Computed values

Nb4WAl (space group #12) / DFT (r2SCAN) / DOS within ~0.4 eV of EF: 0.900 states/eV per atom
VSnO4(110) slab (space group #109), 13.9 Å thick layer / DFT (PBEsol) (remark: doubtful) / surface energy γ: 0.77 J/m2
SrCaSiO4 (space group P21/m), Al substituting for Si, 1 in 4 / hybrid DFT (HSE06) / computed largest gap near EF: 4.169 eV / computed energy gap between occupied and unoccupied states: 1.970 eV / net spin magnetization integrated over the cell: 1 μ_B / largest local spin magnetic moment μ_spin: 0.725 μ_B
Ba2TiSe4 (space group #11), V_{Ba}^{0} center (11-fold site), 28 atoms per supercell / r2SCAN+D3(BJ)-ATM / net spin magnetization integrated over the cell: 1.999 μ_B / largest local spin magnetic moment μ_spin: 0.250 μ_B
HfTiZnGa (space group I-4m2), neutral Hf vacancy, 32-atom cell, from the pure elements / hybrid DFT (HSE06) (remark: doubtful: it includes the strain energy of another functional's geometry) / ΔEf: 1.71 eV
EuSnF7(001) slab (space group #4), 8.1 Å thick layer / DFT (PBEsol) / net magnetization: 0.67 μ_B/atom
V3S4 (trivanadium tetrasulfide) (space group #176), C_{S} center (4-fold site), 1 in every 16 substituted / r2SCAN+SOC / DOS within ~0.4 eV of EF: 0.518 states/eV per atom
Y2CuCo3Ge4 (space group #115), V_{Co}^{0} center (5-fold site), 30 atoms per supercell / DFT (r2SCAN) (remark: doubtful) / net spin magnetization integrated over the cell: 3.938 μ_B
Mo12PtGe3 (space group Pmmm), neutral Ge vacancy (site 2 of 2), 32-atom cell, from the pure elements / optB88-vdW (remark: doubtful: it includes the strain energy of another functional's geometry) / ΔEf: 2.48 eV
NbVC(010) slab (space group #12), 6.0 Å thick layer / r2SCAN+D3(BJ)-ATM (remark: doubtful: it includes the strain energy of another functional's geometry) / surface energy γ: 3.40 J/m2
Nb6FeRh (space group #200), V_{Fe}^{0} center, supercell size: 32 atoms, reference: pure elements / OFR2 (remark: doubtful: it includes the strain energy of another functional's geometry) / ΔEf: 3.09 eV
HfNb2Te6 (space group C2/m), sheet, 1 layer / vdW-DF3-opt1 / vacuum work function: 4.97 eV